Calculated properties

Calculations on tetragonal MnB2O4 [I-4, No. 82] with harmonic phonons (r²SCAN+U, with PBE+U's Born charges) yield a lowest ω_opt(Γ) (r2SCAN+U, < 0 if imaginary) of 176 1/cm, a highest Γ-point phonon frequency without LO-TO splitting (r2SCAN+U) of 984 1/cm, a r2SCAN+U frequency of the lowest cell-doubling zone-boundary phonon (imaginary modes listed as negative) of 69 1/cm, a wavenumber of the largest imaginary mode at the r²SCAN+U level (written as negative, 0 if absent) of 0 1/cm, an upper limit of the r²SCAN+U phonon spectrum of 1157 1/cm and a r²SCAN+U mean phonon frequency ⟨ω⟩ of 591 1/cm.
With DFT-PBE, we obtain for BaNi2Si4 [I4/mmm] an E_f of -0.31 eV/atom.
With DFT-HSE06, we obtain for Ca2Si [Fm-3m] a theoretical direct band gap of 1.05 eV. As measured, Ca2Si (Pnma) has a band gap of 0.9 eV (298 K, from conductivity slope or optical absorption edge, not stated which).
Calculations on MgNi2(BO3)2 [Pnnm] with r²SCAN+U yield a magnetic moment per atom of 0.00 μ_B/atom.